1. (001) Ca<sub>3</sub>CuAg surface [Pmc2<sub>1</sub>]: r2SCAN+rVV10 surface formation energy 0.79 J m-2
2. (11-1) GeSi<sub>2</sub>Se<sub>6</sub> surface [C2/c]: r2SCAN+rVV10 surface formation energy 0.40 J m-2
3. (100) Mg<sub>16</sub>Ga<sub>8</sub>AsP<sub>7</sub>N<sub>32</sub> surface [Cm]: DFT-r2SCAN surface formation energy 1.56 J m-2
4. Er2CuGe6 [Amm2], (011) surface: DFT-r2SCAN surface formation energy 0.88 J m-2
5. LaGe (lanthanum monogermanide) [Pnma], (210) surface: DFT-r2SCAN surface formation energy 0.80 J m-2
6. (110) Cs<sub>2</sub>NaMoCl<sub>6</sub> double perovskite surface [Fm-3m]: r2SCAN+U+rVV10 surface formation energy 0.35 J m-2
7. (112) CdGa<sub>2</sub>SnN<sub>4</sub> surface [I-42m]: DFT-r2SCAN (remark: may be polar) surface formation energy 1.66 J m-2
8. (20-1) HfMoSb<sub>4</sub> surface [Cm]: r2SCAN+rVV10 surface formation energy 0.86 J m-2
9. (100) Hf<sub>4</sub>BN<sub>3</sub> surface [Pm-3m]: DFT-r2SCAN surface formation energy 1.68 J m-2
10. (101) BaIn<sub>6</sub>Sn surface [P4/mmm]: DFT-r2SCAN surface formation energy 0.51 J m-2
11. (001) ordered ZnSnAs<sub>1.5</sub>P<sub>0.5</sub> surface [C2]: DFT-r2SCAN surface formation energy 0.67 J m-2
12. Cu13Si2 [P-1], (2-10) surface: DFT-r2SCAN surface formation energy 1.43 J m-2
13. (-111) V<sub>2</sub>Mo<sub>13</sub> surface [P-1]: DFT-r2SCAN surface formation energy 3.31 J m-2
14. (103) TiVCu<sub>2</sub> surface [P4/nmm]: DFT-r2SCAN surface formation energy 2.11 J m-2
15. (100) D03 LaMg<sub>3</sub> surface: r2SCAN+rVV10 surface formation energy 1.01 J m-2
16. (21-30) WC-type ZrSe surface: DFT-r2SCAN surface formation energy 1.57 J m-2
17. (100) Sr<sub>4</sub>GeN<sub>4</sub> surface [P2<sub>1</sub>/c]: DFT-r2SCAN surface formation energy 0.92 J m-2
18. (01-15) Ca<sub>3</sub>EuO<sub>4</sub> surface [R-3m]: r2SCAN+rVV10 surface formation energy 1.06 J m-2
19. Ba3SrRu2O9 [C2/c], (001) surface: r2SCAN+rVV10 (remark: perhaps lowered by a distortion) surface formation energy 1.03 J m-2
20. (11-20) Pd<sub>4</sub>PbSb<sub>3</sub> surface [P-6m2]: DFT-r2SCAN surface formation energy 0.81 J m-2
21. (11-2) SrCoRuO<sub>5</sub> surface [C2/c]: DFT-r2SCAN (remark: perhaps lowered by a distortion) surface formation energy 0.87 J m-2
22. BaHf7IrO16 [P1], (001) surface: DFT-r2SCAN (remark: may be polar) surface formation energy 1.30 J m-2
23. (101) ordered Hf<sub>1.5</sub>Ti<sub>0.5</sub>N surface [C2/m]: DFT-r2SCAN surface formation energy 2.00 J m-2
24. Zr5Al2C3 [R-3m], (0001) surface: DFT-r2SCAN surface formation energy 1.88 J m-2